With r²SCAN, we obtain for Au_i in 4H-SiC (4H structure, charge state -1, at the silicon site coordinated by 4 carbon atoms at 1.88 to 1.89 Å) (remark: such values missed their lab check; the frozen core may make Si's shifts 10 to 20% too large) an initial-state Si 2p binding-energy shift from the perfect crystal (mean over 2 atoms 3.7 Å from the defect's centre, the lower in value of 2 sorts there) of -0.59 eV and an initial-state Si 2p binding-energy shift from the perfect crystal (one atom 3.7 Å from the defect's centre, the higher in value of 2 sorts there) of -0.53 eV.